| Formula | Space group | Case | Theory | Remark | CBM effective mass [mₑ] |
|---|---|---|---|---|---|
| ZrSiC2 | P3m1 | - | revTPSS | - | 0.32 |
| W3CrO12 | Cm, No. 8 | P = 5 GPa | rev-vdW-DF2 | doubtful | 1.38 |
| Mg2Zn4Se5S | P1 | - | r2SCAN meta-GGA | - | 0.16 |
| Bi2SSe2 | C2/m, No. 12 | P = 0.5 GPa | r2SCAN+D3(BJ) | - | 0.22 |
| MgCdZn2S4 | R3m, No. 160 | - | DFT-LDA | - | 0.17 |
| HfPtS3Te | P3m1 | +1.5% uniaxial strain along [0001] | r2SCAN+rVV10 | - | 0.65 |
| Pb4ZnSeTe4 | R3m, No. 160 | - | AM05 | - | 0.66 |
| trippkeite (CuAs2O4) | - | under biaxial strain of +0.75% in the (110) plane | r2SCAN+D3(BJ) | doubtful | 2.96 |
| TiSiO4 | I41/a, No. 88 | uniaxially strained by +4.5% along [110] | revTPSS | doubtful | 3.62 |
| CH4N2S | P21/c, No. 14 | P = 2 GPa | r2SCAN+D3(BJ) | - | 0.90 |
| PbGeBr4 | C2/m, No. 12 | - | SCAN+rVV10 | - | 0.38 |
| AgAu3Bi4O8 | Imm2 | - | mBJ | - | 0.46 |
| C2N2Se | Pbca | - | N12 | doubtful: the result may have an error that comes from the set-up or the analysis | 1.53 |
| SrPbHf2O6 | P4/mmm, No. 123 | - | r2SCAN meta-GGA | doubtful | 0.82 |
| Sn2Nb2O7 | C2/m, No. 12 | - | HLE17 | doubtful | 1.20 |
| MnWO4 | P2/c, No. 13 | - | DFT (PBEsol) | - | 1.58 |
| In6AlP7 | R3m, No. 160 | - | DFT (PBEsol) | - | 0.07 |
| SrBiFeZrO6 | R3, No. 146 | - | TASK | not the ground state; doubtful | 3.64 |
| CsPbIBr2 | Cmc21 | - | optPBE-vdW | - | 0.52 |
| Pb4SbBr5 | C2/m, No. 12 | - | HSE06 hybrid DFT | - | 0.22 |
| Ba4Zn2PNAs2 | Pm, No. 6 | under biaxial strain of -1% in the (001) plane | BLYP+D3(BJ) | doubtful | 0.73 |
| Hg3SbI3 | Pm | - | HSE12 | - | 0.12 |
| MgS | R3m | - | HSE06 hybrid DFT | - | 0.27 |
| Ti3SnO8 | P2 | +0.75% uniaxial strain along [100] | r2SCAN meta-GGA | - | 1.59 |